We ran HSE06 on r2SCAN geometries on an O atom (bonded to 2 Ga and 1 Zn; to 2 Ga and 2 Zn without the defect; 2.68 Å from the defect) at an O vacancy (charge +2; the missing O was bonded to 1 In and 2 Ga; nearest metals Ga at 1.9 Å, Ga at 2.2 Å, In at 2.3 Å, Zn at 2.8 Å and Zn at 2.9 Å) in glassy InGaZnO4 (remark: such values missed their lab check; a learned potential made the glass) and found that its ¹⁷O quadrupole coupling constant (C_Q) is 5.41 MHz.